orthorhombic Ge2Sn4SiC (No. 38) / DFT-HSE06 / softest optical mode frequency at q = 0 (negative if unstable): 46.63 cm^-1